## TaSbO4 [No. 14]
r2SCAN results
D_calc: 7.06 g/cm³
formation energy ΔE_cp relative to the most competing phases: 46 meV/atom
cohesive energy per atom: 6.02 eV/atom
experimental value: TaSbO4 (stibiotantalite, Pna21): density = 7.53 g/cm³

## SnSbTe [P3m1]
r2SCAN results
D_calc: 6.77 g/cm³
formation energy ΔE_cp relative to the most competing phases: 183 meV/atom
cohesive energy per atom: 2.68 eV/atom
DOS at the Fermi level: 0.52 per eV per atom